orthorhombic LuAcTe3 in Cmcm, #63 by r²SCAN → mean electron mass 0.47 m_e
Sr2ZnO3 in Immm by r²SCAN → mean electron mass 0.35 m_e